Formula & Case & Functional & Result \\
\hline
gaseous GaCl2(OPh) & name: dichloro(phenoxo)gallium & ωB97M-V//ωB97X-D3(BJ) & Ga 4s share of the extra electron's orbital in the relaxed anion 36 %; Ga 4p share of the extra electron's orbital in the relaxed anion 27 %; Cl 3p share of the extra electron's orbital in the relaxed anion 25 %; share of the extra electron's orbital in the relaxed anion that lies outside the free atoms' occupied shells 7 %; root-mean-square radius of the extra electron's orbital in the relaxed anion 1.9 Å \\
gaseous GaCl(OEt) & name: chloro(ethoxo)gallium & ωB97M-V//ωB97X-D3(BJ) & Ga 4s share of the extra electron's orbital in the relaxed anion 44 %; Ga 4p share of the extra electron's orbital in the relaxed anion 20 %; Cl 3p share of the extra electron's orbital in the relaxed anion 18 %; O 2p share of the extra electron's orbital in the relaxed anion 9 %; root-mean-square radius of the extra electron's orbital in the relaxed anion 2.0 Å \\